Calculated properties

With PBE0-D3(BJ), we obtain for gaseous GaH3(OH2) a shortest Ga-H distance (centre to ligand) of 1.554 Å, a longest Ga-H distance (centre to ligand) of 1.565 Å, a Ga-O distance (centre to ligand) of 2.212 Å, an intrinsic atomic orbital charge on the central Ga of 0.38 e and a Bader charge on the central Ga of 1.22 e.